Computed values

peroxide O-O bond arising from self-trapping of holes (net charge +2) in amorphous In-Ga-Zn-O with [In]:[Ga]:[Zn] = 2:3:1, averaged over sites at the valence band maximum by r²SCAN (remark: a learned potential made the glass; not checked against measurements, and a related check on crystals missed) => E$_{CBM}$ - E(0/2+) 1.65 eV, E(0/2+) - E$_{VBM}$ -0.07 eV
interstitial O in amorphous InGaZnO4 of low density (5.53 g/cm³), mean over sites by HISS (remark: a learned potential made the glass; not checked against measurements, and a related check on crystals missed) => E$_{CBM}$ - E(2−/0) 1.51 eV, E(2−/0) - E$_{VBM}$ 1.90 eV
one N atom replacing one O atom in amorphous In-Ga oxide (In:Ga atomic ratio 3:1), O site originally coordinated by Ga (2.01 Å) and three In (2.07, 2.08 and 2.28 Å) by HISS (remark: a learned potential made the glass; not checked against measurements, and a related check on crystals missed; a single hole may be bound too weakly; one site in one model) => E$_{CBM}$ - E(0/+) 0.96 eV, E$_{CBM}$ - E(−/0) 1.22 eV, E(0/+) - E$_{VBM}$ 2.19 eV, E(−/0) - E$_{VBM}$ 1.93 eV
interstitial O in amorphous Ga-Zn oxide (Ga:Zn = 1:1), at a site where it rests at charge 0 as a peroxide ion, with O bonded to Zn at 1.96 Å, Zn at 1.98 Å, and O bonded to Ga at 1.91 Å, Zn at 2.17 Å by HISS (remark: a learned potential made the glass; not checked against measurements, and a related check on crystals missed; a single hole may be bound too weakly; one site in one model) => E$_{CBM}$ - E(−/0) 1.26 eV, E$_{CBM}$ - E(2−/−) 2.08 eV, E(−/0) - E$_{VBM}$ 2.83 eV, E(2−/−) - E$_{VBM}$ 2.01 eV
O interstitial in amorphous In-Ga-Zn-O (In:Ga:Zn = 2:1:3), at a site where it rests at charge 0 as a peroxide ion, with O bonded to In at 2.16 Å, In at 2.25 Å, In at 2.29 Å, and O bonded to Zn at 2.07 Å, Zn at 2.10 Å by HSE06 (relaxed in HSE06) (remark: a learned potential made the glass; not checked against measurements, and a related check on crystals missed; one site in one model; includes a lasting rearrangement of the glass; a lower form of another sort isn't counted) => E$_{CBM}$ - E(2−/−) 1.26 eV, E(2−/−) - E$_{VBM}$ 1.03 eV
a-InGaZnO (In:Ga:Zn = 3:2:1) with one O atom replaced by N, O site originally coordinated by Ga (2.00 Å) and three In (2.15, 2.17 and 2.23 Å) by DD-PBE0 (remark: a learned potential made the glass; not checked against measurements, and a related check on crystals missed; one site in one model) => E$_{CBM}$ - E(−/+) 1.14 eV, E(−/+) - E$_{VBM}$ 1.90 eV
interstitial O$_2$ molecule in amorphous In-Ga-Zn oxide (In:Ga:Zn = 3:1:2), at a site beside a void where it rests at charge 0 as a triplet O2 molecule, with O bonded to In at 2.64 Å, and O bonded to In at 2.53 Å, In at 2.59 Å by HISS (remark: a learned potential made the glass; not checked against measurements, and a related check on crystals missed; one site in one model) => E$_{CBM}$ - E(2−/0) 1.49 eV, E$_{CBM}$ - E(−/0) 1.75 eV, E$_{CBM}$ - E(2−/−) 1.22 eV
interstitial O in amorphous In-Zn oxide (In:Zn = 2:1), at a site where it rests at charge 0 as a peroxide ion, with O bonded to Zn at 1.96 Å, In at 2.20 Å, In at 2.56 Å, and O bonded to Zn at 2.03 Å, In at 2.23 Å by HSE06 (remark: a learned potential made the glass; not checked against measurements, and a related check on crystals missed; a single hole may be bound too weakly; one site in one model) => E$_{CBM}$ - E(−/0) 0.21 eV, E$_{CBM}$ - E(2−/−) 0.61 eV, E(−/0) - E$_{VBM}$ 1.61 eV, E(2−/−) - E$_{VBM}$ 1.21 eV